formula, case, functional, remark, result
elemental silicon, "Ge on a lattice site complexed with In on a lattice site (Ge_Si–In_Si), spin magnetic moments of 1 and 0 μB in charge states 0 and -1, respectively", HISS, -, configuration-coordinate difference ΔQ between the q = 0 and q = -1 equilibrium geometries 1.48 amu^½ Å; maximum atomic displacement between charge states 0 and -1 0.09 Å
corundum (aluminium oxide), "Si substitutional on Al (Si_Al), spin magnetic moments of 0 and 1 μB in charge states +1 and 0, respectively", r²SCAN, one charge is never the lowest (negative U), configuration-coordinate difference ΔQ between the q = +1 and q = 0 equilibrium geometries 2.96 amu^½ Å; maximum atomic displacement between charge states +1 and 0 0.32 Å